DFT results

Calculations on a (10$\bar{1}$1)-oriented surface of Ge6 Ni6 Ti1 in P6/mmm (11.3 Å film) with DFT (PBEsol) yield a N(E) within ~0.2 eV of E$_F$ of 0.798 states/eV per atom and a max. atomic spin moment m$_s$ of 0.000 μ_B.

Calculations on a slab cut parallel to the (10$\bar{1}$0) plane of As1 Hf1 Rh1 (about 11 Å thick (on the ordered crystal's own axes), with Zr for the outermost Hf) with DFT (r2SCAN) yield a N(E) within ~0.2 eV of E$_F$ of 0.547 states/eV per atom.